Calculated properties

wolframite indium orthotantalate in No. 13
functional: the Bethe-Salpeter equation (on r2SCAN's bands, from G0W0's gap)
computed E_opt (lowest bright exciton, QP gap from G0W0): 5.30 eV

CeHf3O8 in P1
functional: r²SCAN
net magnetization: 0.00 μB/atom

Ga2SnTe in I-42d
functional: r²SCAN
modulus of rigidity (G): 26 GPa
elastic modulus (E): 66 GPa

monoclinic Pt₆Si₅ in No. 11
functional: r²SCAN
average interband ε_2 from 800 to 2500 nm: 20.7
mean absorption cross section per unit volume of a small sphere in water at wavelengths from 700 to 1350 nm: 4.2 μm² per μm³
mean absorption cross section per unit volume of a small sphere in water at wavelengths from 400 to 700 nm: 10.9 μm² per μm³

orthorhombic Y₃VO₆ in No. 73
functional: r²SCAN
modulus of rigidity (G): 67 GPa
elastic modulus (E): 175 GPa

LiNd2S3 in Immm
functional: r²SCAN
modulus of rigidity (G): 39 GPa
elastic modulus (E): 98 GPa

rhombohedral InSbTe₃ in No. 160
functional: r2SCAN+rVV10
ρ: 6.40 g/cm³
energy above the lowest-energy combination of other phases: 15 meV atom⁻¹
cohesive energy per atom: 2.85 eV per atom

tetragonal MgHgCd₂S₄ in No. 121
functional: Boltzmann equation in r2SCAN
r2SCAN Boltzmann-transport lattice thermal conductivity anisotropy (highest/lowest direction) at 300 K: 1.27
r2SCAN BTE phonon thermal conductivity κ_ph in the direction of poorest heat conduction at 300 K: 1.97 W m⁻¹ K⁻¹
mean phonon Γ/ω (r2SCAN, 300 K): 1.9 %
BTE-calculated mean phonon thermal conductivity κ_ph at 300 K using the r²SCAN functional: 2.33 W m⁻¹ K⁻¹

trigonal GaSiO₃ in No. 162
functional: r²SCAN
bulk elastic modulus: 158 GPa

tetragonal MgMn₂O₄ (magnesium manganese(III) oxide) in No. 141
functional: r2SCAN+U
formation energy: -2.33 eV per atom

Ba3Sn2O7 in I4/mmm
functional: r2SCANh
remark: without LO-TO splitting
top zone-centre optical mode: 671 cm-1

tetragonal Mg₃NiO₄ in No. 139, temperature: 300, grain: 20
functional: Boltzmann equation in r2SCAN+U
remark: without scattering by spins
directionally averaged κ_L at 300 K (BTE, r2SCAN+U): 37.12 W m⁻¹ K⁻¹
smallest principal value of the lattice thermal conductivity tensor at 300 K from the Boltzmann transport equation with r²SCAN+U: 35.14 W m⁻¹ K⁻¹
lattice thermal conductivity anisotropy κ_max/κ_min at 300 K (r2SCAN+U, BTE): 1.08
average lattice thermal conductivity at 300 K for a grain size of 20 nm (r2SCAN+U): 9.16 W m⁻¹ K⁻¹

Cu4Se5S in Pmmn
functional: r²SCAN
r2SCAN plasma frequency: 3.08 eV
r2SCAN resistivity of a square wire of width 8 nm at 300 K: 79.8 μΩ·cm
electrical resistivity due to phonon scattering at 77 K, calculated with Ziman's formula and the r2SCAN functional: 17.39 μΩ·cm
r2SCAN Drude scattering time τ at 300 K: 6.0 fs
phonon-limited (1/ρ)(dρ/dT) at T = 300 K from r2SCAN: 0.348 % per K
resistivity anisotropy ρ_max/ρ_min (r2SCAN): 1.54

trigonal LaZrSbO₆(10-11) surface in No. 149
functional: r²SCAN
surface energy per unit area: 1.01 J/m2

mullite-type Bi₂Fe₄O₉
functional: r2SCAN+U
phonon mean free path at 50% cumulative lattice thermal conductivity at 300 K (BTE, r2SCAN+U): 67.3 nm
r2SCAN+U BTE 4ph share of heat-carrying phonon scattering at T = 300 K: 13.2 %

La3SnN in Pm-3m, (211) surface
functional: r²SCAN
work function φ: 2.40 eV

YVO4 in I41/amd
functional: r²SCAN
lattice thermal conductivity along the a axis at 600 K from the Boltzmann transport equation with r2SCAN: 3.97 W m⁻¹ K⁻¹
b-axis lattice thermal conductivity at 600 K from the Boltzmann transport equation with r2SCAN: 3.97 W m⁻¹ K⁻¹
lattice thermal conductivity along [001] at 600 K obtained by solving the BTE with r2SCAN force constants: 5.49 W m⁻¹ K⁻¹
Λ at κ_cum/κ_L = 0.5 (r2SCAN phonon BTE, 600 K): 9.6 nm
isotopically pure average lattice thermal conductivity at 600 K (r2SCAN, BTE): 4.48 W m⁻¹ K⁻¹
relative weight of four-phonon processes in the scattering of heat-conducting phonons at 600 K (r2SCAN Boltzmann transport): 16.2 %

CaNdCoO4 in I4mm, (100) surface, no spin
functional: r2SCAN+U
surface energy per unit area: 1.48 J/m2

tetragonal CaLa₂Se₄ in No. 122
functional: r2SCAN+rVV10
net magnetization: 0.00 μB/atom

Al2CS in I-42d
functional: Boltzmann equation in r2SCAN+rVV10
relative coherence contribution to the lattice thermal conductivity at 300 K (BTE, r2SCAN): 0.40 %
r2SCAN Boltzmann-transport lattice thermal conductivity anisotropy (highest/lowest direction) at 300 K: 1.12
r2SCAN BTE phonon thermal conductivity κ_ph in the direction of poorest heat conduction at 300 K: 63.49 W m⁻¹ K⁻¹
average phonon linewidth-to-frequency ratio at 300 K from the Boltzmann transport equation with r2SCAN: 0.29 %
BTE-calculated mean phonon thermal conductivity κ_ph at 300 K using the r²SCAN functional: 65.94 W m⁻¹ K⁻¹

rhombohedral Ba₈Pt₃P in No. 166
functional: r2SCAN+rVV10, with independent particles
imaginary refractive index k of the film at 193 nm: 1.07
film refractive index at 193 nm: 1.00
film thickness required to reach an optical density of 3 at 193 nm: 104 nm

cubic Zr₄NiRu₃ in No. 229
functional: r²SCAN
modulus of rigidity (G): 75 GPa
elastic modulus (E): 197 GPa

orthorhombic Sc₄Sb₃Se in No. 65
functional: Eliashberg theory (on r2SCAN's linear response, with PBEsol's spin-orbit correction)
r2SCAN electronic specific heat coefficient γ, including any spin-orbit correction: 6.62 mJ/(mol K²)
superconducting transition temperature from anisotropic Eliashberg theory in r2SCAN, including any correction for spin-orbit coupling: 0.0 K
electron-phonon coupling parameter λ_el-ph: 0.19
T_c (isotropic Migdal–Eliashberg): 0.0 K
λ⟨ω²⟩ (r2SCAN, with any SOC correction): 84 meV²
r2SCAN logarithmically averaged phonon energy ħω_log, with the spin-orbit coupling correction if any: 18.7 meV

orthorhombic Sn₃Se₄ in No. 55, temperature: 300
functional: r2SCAN+rVV10
relative weight of four-phonon processes in the scattering of heat-conducting phonons at 300 K (r2SCAN Boltzmann transport): 12.2 %
Λ at κ_cum/κ_L = 0.5 (r2SCAN phonon BTE, 300 K): 10.2 nm